cubic CdTe, H_i, charge -1, atom: Te with 4 Cd at 2.80 to 3.33 Å, 5.3 Å from the defect | HSE06 ΔSCF on r2SCAN geometries (remark: such values missed their lab check, which had only other elements) | Te 3d core-level shift relative to the perfect crystal -0.49 eV
CuAu-I ordered InGaAs2 (space group P-4m2), Te on As's site next to Zn on Ga's site, In and Ga in alternate (001) planes (the real alloy is mostly random), charge 0, atom: Te with 1 Ga at 2.69 Å, 1 Zn at 2.74 Å and 2 In at 2.82 to 2.83 Å, part of the defect | HSE06 ΔSCF on r2SCAN geometries (remark: such values missed their lab check, which had only other elements; one k-point can split like atoms by about 0.3 eV) | ΔEB(Te 3d) relative to Te_As (q = +1) -0.40 eV